{"compound": "tin impurity at the CSL Σ3 (112)[1-10] symmetric tilt boundary in face-centred cubic rhodium", "system": "one impurity atom per 0.71 nm²", "method": "RPBE", "remark": "the same calculation in r2SCAN missed its lab check", "E_seg at the most favorable segregation site, relative to a substitutional site in bulk Rh (negative if bound) [eV]": -0.31}